We ran r²SCAN+rVV10 on tetrakis(dimethylamido)hafnium adsorbed on H-passivated Ge(100)-2×1 with each dimer atom bonded to one H (1.28 nm² supercell) and found that its shortest hafnium–hydrogen distance, from the molecule to the surface is 3.11 angstrom.